Crystal  Symmetry  Case  Functional  Result
trigonal NbTa2C3  P-3m1  neutral interstitial nitrogen atom, 24-atom supercell  PBEsol  DOS within ~0.4 eV of EF 0.311 states/eV per atom
monoclinic Ga3InCu4O8  P2/m  neutral indium antisite on the gallium site (site 2 of 3), 32-atom supercell  HSE06  calculated largest energy gap near the Fermi level 2.149 eV; calculated HOMO-LUMO gap 2.149 eV